Calculated properties

| Formula | Space group | Method | Remark | Highest zone-center phonon [cm⁻¹] |
|---|---|---|---|---|
| intermetallic IrPtCu₆ | P6̄m2 | MACE-MPA-0 (machine-learned potential) | without LO-TO splitting | 226 |
| SnMoSe₂Te₂ | P6̄m2 | PBE+D3(BJ) | without LO-TO splitting | 339 |
| thallium copper titanium nitride (TlCuTiN₂) | P4̄m2 | PET-OMat-S (machine-learned potential) | without LO-TO splitting | 494 |
| ZrMoN2 | P-6m2 | PET-MAD-S 1.6 (machine-learned potential) | without LO-TO splitting | 626 |